YCu2O4 [C2/c], substitutional Ni on the Cu site (Ni_Cu), 1 out of 8 | r2SCAN | average DOS within approximately ±0.4 eV of the Fermi level: 0.226 states/eV per atom | spin polarization around the Fermi energy: 37.31 % | net spin magnetization integrated over the cell: 3 μB | largest on-site spin moment: 0.563 μB
IrCoZn6 [Pmm2], Ga substituting for Zn (site 1 of 4), 1 in 24 | AM05 | average DOS within approximately ±0.4 eV of the Fermi level: 0.439 states/eV per atom
MnNb2S4Se2 [P3m1], substitutional Ti on the Nb site (Ti_Nb) (site 2 of 2), 1 out of 8 | r2SCAN+rVV10 (remark: not the ground state) | average DOS within approximately ±0.4 eV of the Fermi level: 0.370 states/eV per atom | spin polarization around the Fermi energy: 41.26 % | net spin magnetization integrated over the cell: 11.71 μB | largest on-site spin moment: 3.385 μB
Hf4C3Sb [P63/mmc], neutral H interstitial, 48-atom cell | HSE06 (remark: doubtful) | average DOS within approximately ±0.4 eV of the Fermi level: 0.280 states/eV per atom
Sr3Pt7Au2 [C2/m] | HISS | average DOS within approximately ±0.4 eV of the Fermi level: 0.388 states/eV per atom
TaCo7 [Fm-3m] | r2SCAN+rVV10 | average DOS within approximately ±0.4 eV of the Fermi level: 0.749 states/eV per atom | spin polarization around the Fermi energy: -73.10 % | largest on-site spin moment: 2.091 μB
Ca2NiSn2 [C2/m] | HSE06 | average DOS within approximately ±0.4 eV of the Fermi level: 0.403 states/eV per atom
Ge5Si3C6 [P1], neutral antisite Si on the C sublattice (Si_C) (site 4 of 6), calculated in a cell of 28 atoms | GFN1-xTB (tight binding) | average DOS within approximately ±0.4 eV of the Fermi level: 0.083 states/eV per atom
Hf3AlN [Cmcm], substitutional Pb on the Hf site (Pb_Hf) (14-fold site), 1 out of 18 | r2SCAN+rVV10+SOC | average DOS within approximately ±0.4 eV of the Fermi level: 0.503 states/eV per atom
Ca2MgAu [P4/mmm] | r2SCAN+SOC | average DOS within approximately ±0.4 eV of the Fermi level: 0.634 states/eV per atom
Rh2Ga5 [P-1] | HISS | average DOS within approximately ±0.4 eV of the Fermi level: 0.161 states/eV per atom
Ta2CN [P-6m2], substitutional Si on the C site (Si_C), 1 out of 8 | MS-B86bl | average DOS within approximately ±0.4 eV of the Fermi level: 0.542 states/eV per atom
Ba2Ag4InSn3 [P-4m2] | r2SCAN | average DOS within approximately ±0.4 eV of the Fermi level: 0.483 states/eV per atom
CuBSe2 [C2/m], substitutional P on the Se site (P_Se) (3-fold site), 1 out of 16 | MS-PBEl | average DOS within approximately ±0.4 eV of the Fermi level: 0.235 states/eV per atom
chromium nitride [I4/m], substitutional Co on the Cr site (Co_Cr), 1 out of 12 | SG4 | average DOS within approximately ±0.4 eV of the Fermi level: 0.685 states/eV per atom
Ba5TaN4F2 [Amm2], neutral N self-interstitial (N_i), calculated in a cell of 36 atoms | SOGGA | average DOS within approximately ±0.4 eV of the Fermi level: 0.002 states/eV per atom